Cu2Te3Zr (space group P21/m, monoclinic) | HSE06+D3(BJ) | formation energy: -0.58 eV/atom
SnTa2Te6 (space group C2/m, monoclinic) | rMS-RPBEl | density of states within about 0.2 eV of the Fermi level: 0.462 states/eV per atom
As2OSTa2 (space group P-1, triclinic) | BEEF-vdW (remark: doubtful: it includes the strain energy of another functional's geometry) | formation energy: -0.84 eV/atom
AlSiZr6 (space group P-6m2, hexagonal) | DFT (PBEsol) | volume: 19.7 Å³/atom
Ba4STe3 (space group Pm-3m, cubic) | optB88-vdW | volume: 41.4 Å³/atom
MgSe2Zn (space group P3m1, trigonal), ε = +4.5% along [0001], all other strain components zero | DFT (r2SCAN) | mean electron effective mass: 0.16 m_e
Ag2Au5Mg (space group I4/mmm, tetragonal), biaxially strained by +1.5% in the (100) plane | PET-OMAD-S (machine-learned potential) | volume: 17.0 Å³/atom
AuInNiPd (space group Pmmm, orthorhombic) | PET-OMat-S (machine-learned potential) | shear modulus (Hill average): 49.93 GPa | Young's modulus (Hill average): 133.8 GPa | Poisson's ratio (Hill average): 0.340 | longitudinal speed of sound in a polycrystal: 4.080 km/s | transverse speed of sound in a polycrystal: 2.010 km/s | elastic Debye temperature: 266.6 K